SrCaCu₂O₄ (P4/mmm) by r²SCAN+rVV10 → formation energy from the elements -2.0 eV/atom